Within HSE06, ordered RbI₁.₇₅Cl₀.₂₅ in Amm2 (remark: doubtful: the cell and its end members may not have kept one structure) is found to have an excess enthalpy over a mechanical mixture of I4/mmm RbCl₂ and I4/mmm RbI₂ of 13.21 meV per atom.